Ga4Al2N3As3 (space group P-4m2) by LAK -> N(E) within ~0.4 eV of E_F 0.101 states/eV per atom